{"formula": "MoCrRu₄ZnAl", "sg": "P4/mmm", "xc": "DFT-PBEsol", "mass density [g/cc]": 10.01, "E_compound − E_competing phases [meV per atom]": 61, "electronic DOS g(EF) [per eV per atom]": 0.68}
{"formula": "SrLaFeTiSiN3", "sg": "P4/nmm", "case": "double counting: fixed, bands: pbesol, kelvin: 300", "xc": "PBEsol+DMFT at 300 K with a fixed double counting, paramagnetic", "DMFT-calculated electronic gap of the paramagnet [eV]": 0.0, "mass renormalisation factor within DMFT": 3.11, "Sommerfeld coefficient γ per formula unit from DMFT [mJ/(mol K²)]": 17.8, "largest long-lived local moment along one axis in paramagnetic DMFT [Bohr magnetons]": 0.94, "largest DMFT instantaneous local moment m_inst along the spin quantisation axis [Bohr magnetons]": 1.99}
{"formula": "InVO₃", "sg": "I2₁2₁2₁", "xc": "r²SCAN+U", "ΔHf [eV atom⁻¹]": -2.20}
{"formula": "KYSn4S10", "sg": "C2/m", "xc": "r²SCAN+rVV10", "bulk elastic modulus [GPa]": 31}
{"formula": "LuZrCN", "sg": "R3m", "xc": "DFT-r2SCAN", "bulk elastic modulus [GPa]": 199}
{"formula": "LiAl(CN2)2", "sg": "Pbcn", "xc": "the RPA on formation and cohesion (on r²SCAN's orbitals)", "formation energy E_f at the RPA level [eV atom⁻¹]": -0.57, "RPA cohesive energy [eV atom⁻¹]": 5.32}
{"formula": "LiNbO3-type NiTiO₃(112̄6)", "xc": "r²SCAN+U", "remark": "may be polar", "γ_surf [J/m2]": 1.60}
{"formula": "CdGeN2", "sg": "Pna21", "xc": "DFT-HSE06", "calculated Eg [eV]": 2.30}
{"formula": "AlWO₅", "sg": "Pc", "xc": "HSE06+D3", "calculated Eg [eV]": 1.71}
{"formula": "Fe₃Ni₃Sb₄", "sg": "P3̄m1", "xc": "r²SCAN+rVV10", "maximum atomic magnetic moment μ_max [Bohr magnetons]": 2.79, "abs(P(EF)) [%]": 22}
{"formula": "SnGe5Si", "sg": "Cc", "xc": "DFT-r2SCAN", "volume [Å³ per atom]": 23.9}
{"formula": "Ir₂VO₇", "sg": "P4/nmm", "xc": "r²SCAN+rVV10", "magnetic moment per atom [μB/atom]": 0.00}
{"formula": "Ru₃Ge₇(211)", "sg": "Im3̄m", "xc": "DFT-r2SCAN", "γ_surf [J/m2]": 1.21}
{"formula": "Y₄N₃", "sg": "I4/mmm", "xc": "DFT-r2SCAN", "volume [Å³ per atom]": 17.0}
{"formula": "SrBiNbO₅", "sg": "P1̄", "xc": "DFT-r2SCAN", "mass density [g/cc]": 6.93, "E_compound − E_competing phases [meV per atom]": 15, "cohesive energy of the solid [eV atom⁻¹]": 5.68}
{"formula": "TlCuFe₂Se₂S₂", "sg": "P2", "xc": "DFT-r2SCAN", "G-modulus [GPa]": 12, "modulus of elasticity [GPa]": 30}
{"formula": "LiCuMn₃Se₄", "sg": "P4̄2m", "xc": "DFT-r2SCAN", "mass density [g/cc]": 4.57, "E_compound − E_competing phases [meV per atom]": 52, "cohesive energy of the solid [eV atom⁻¹]": 3.65}
{"formula": "Tl₄SnS₄(100)", "sg": "C2/m", "xc": "r²SCAN+rVV10", "γ_surf [J/m2]": 0.30}
{"formula": "Mn₄CuAl₄Ge", "sg": "P4/m", "xc": "DFT-r2SCAN", "ΔHf [eV atom⁻¹]": -0.24}
{"formula": "Pd₂HfO₅", "sg": "Pm", "xc": "DFT-r2SCAN", "ΔHf [eV atom⁻¹]": -1.68}
{"formula": "Ag₂CrSi", "sg": "P4/nmm", "xc": "DFT-r2SCAN", "ΔHf [eV atom⁻¹]": -0.05}
{"formula": "CuNbO4", "sg": "P21/m", "xc": "PET-MAD, harmonic, on a structure that the potential relaxed and DFT didn't", "MLIP-predicted lowest ω_opt(Γ) (< 0 if imaginary) [cm^-1]": 132, "highest Γ-point phonon frequency without LO-TO splitting (machine-learning potential) [cm^-1]": 743, "MLIP-predicted frequency of the softest cell-doubling mode (negative for an unstable mode) [cm^-1]": 25, "largest imaginary phonon frequency from a machine-learning potential (given as negative, 0 if none) [cm^-1]": 0, "upper limit of the phonon spectrum predicted by an ML potential [cm^-1]": 932, "mean phonon frequency ⟨ω⟩ (MLIP) [cm^-1]": 391}
{"formula": "ScGaO", "sg": "P-1", "xc": "DFT-r2SCAN", "volume [Å³ per atom]": 14.3}
{"formula": "FeBrCl2", "sg": "C2/c", "case": "(40-1) surface", "xc": "r²SCAN+U+rVV10", "γ_surf [J/m2]": 0.16}
{"formula": "B₆O", "sg": "R3̄m", "xc": "r²SCAN+rVV10", "magnetic moment per atom [μB/atom]": 0.00}
{"formula": "Gd2S3-type Y2O3", "sg": "Pnma", "xc": "DFT-r2SCAN", "ΔHf [eV atom⁻¹]": -3.77, "lab value": "Y2O3 (Ia-3): formation enthalpy = -440 kcal/mol, or -3.82 eV/atom (298 K)"}
{"formula": "ScCr₃As₃", "sg": "R3m", "case": "compare: mixture", "xc": "BEEF-vdW", "DFT formation energy E_form (BEEF-vdW) [eV atom⁻¹]": -0.323, "standard deviation σ_BEEF of the formation energy E_f [eV atom⁻¹]": 0.208, "ensemble uncertainty of the reaction energy for formation from the competing phases [meV per atom]": 68, "fraction of the ensemble in which it is lower in energy than the mixture of competing phases [%]": 0.00}
{"formula": "HPC-Bi₂O₃", "case": "compare: structure", "xc": "RPBE against the same structure relaxed again", "DFT-RPBE total energy minus that of the lower structure reported for this attempt [meV per atom]": 83}
{"formula": "Zn₂SiO₄", "sg": "Imma", "xc": "DFT-r2SCAN", "mass density [g/cc]": 4.41, "E_compound − E_competing phases [meV per atom]": 64, "cohesive energy of the solid [eV atom⁻¹]": 4.91, "lab value": "Zn2SiO4 (willemite, R-3): density = 4 g/cm³ (specific gravity of mineral)"}
{"formula": "Mg2IrO4", "sg": "Imma", "xc": "DFT-r2SCAN", "maximum atomic magnetic moment μ_max [Bohr magnetons]": 0.45, "net magnetization [T]": 0.00, "ferromagnetic stabilization energy relative to the lowest competing magnetic order [meV per magnetic atom]": -10}
{"formula": "Co2PtSn", "sg": "I-4m2", "xc": "DFT-r2SCAN", "remark": "the magnetic order is undecided", "maximum atomic magnetic moment μ_max [Bohr magnetons]": 1.87, "net magnetization [T]": 0.00, "abs(P(EF)) [%]": 0.00, "ferromagnetic stabilization energy relative to the lowest competing magnetic order [meV per magnetic atom]": 0.0}
{"formula": "Ru2SO6", "sg": "P212121", "xc": "r²SCAN+rVV10", "mass density [g/cc]": 5.25, "E_compound − E_competing phases [meV per atom]": 66, "cohesive energy of the solid [eV atom⁻¹]": 4.89, "electronic DOS g(EF) [per eV per atom]": 0.29}